Calculated properties

Cs2LiIrO6 (Fm-3m) by HSE06 -> calculated density 5.969 g/cc, avg. NN distance r_NN 2.141 Å, unit-cell edge length a 8.546 Å, Li-site bond length averaged over the 6 nearest neighbours 2.429 Å
BaSr2NiS4 (C2/c) by PBEsol (remark: not the ground state) -> calculated density 4.160 g/cc, avg. NN distance r_NN 2.587 Å, unit-cell edge length a 13.26 Å, cell length b 8.772 Å, lattice constant c 7.725 Å, lattice angle β of the conventional cell 117.4 degrees
Au2CuVTe4 (P-42m) by HSE06 -> calculated density 7.139 g/cc, avg. NN distance r_NN 2.592 Å, unit-cell edge length a 6.235 Å, lattice constant c 6.096 Å, avg. distance from Au to its 4 NNs 2.698 Å
Ca2ZnCd3Ga2Al2 (C2) by r²SCAN -> calculated density 5.230 g/cc, avg. NN distance r_NN 2.721 Å, unit-cell edge length a 6.058 Å, cell length b 11.64 Å, lattice constant c 6.093 Å, lattice angle β of the conventional cell 91.34 degrees